Computed values

DFT-HSE06 run on monoclinic ZnBeTe₂ [Pm, monoclinic], Pm order with 50% unlike pairs (remark: doubtful: it includes the strain energy of another functional's geometry) finished: total energy with respect to the Pna21-ordered phase = 13.57 meV/atom
r2SCAN+rVV10 run on trigonal beryllium silicon nitride [P3m1, trigonal] (remark: doubtful: it includes the strain energy of another functional's geometry) finished: total energy with respect to the Pna21-ordered phase = 177.9 meV/atom
DFT-PBEsol run on orthorhombic silver indium ditelluride [Pmc2₁, orthorhombic] finished: total energy with respect to the Pna21-ordered phase = 2.968 meV/atom